- MnCuGa (space group P-62m): DFT-PBEsol lowest optical phonon at the zone centre (negative if imaginary) 81.39 cm⁻¹
- monoclinic HfMoO5 (space group Pm): DFT (LDA) volume 12.3 Å³ per atom
- Li4UO5 (space group I4/m), (110) surface, 14.2 Å film: TASK ionization energy 5.42 eV
- monoclinic NaBi2NbO6(010) slab (space group P21/c), thickness t = 6.0 Å: GAM ionization energy 5.85 eV
- orthorhombic Ba2AuCu(010) slab (space group Amm2), thickness t = 9.1 Å: DFT-r2SCAN mean distance to the nearest neighbour 2.955 Å, distance between the film's outermost nuclei 7.055 Å, shortest distance between two atoms 2.656 Å
- monoclinic AlGa2Si3P3 (space group Cm): DFT-HSE06 energy of mixing from AlSiP and GaSiP in the R3m structure 1.052 meV/atom
- V3Cu (space group Cmmm), (100) surface, 9.2 Å film: r2SCAN+D3(BJ) surface energy 3.22 J/m²
- monoclinic Sr2GeAs2 (space group P21/c): HSEsol median energy of the optical transitions 3.624 eV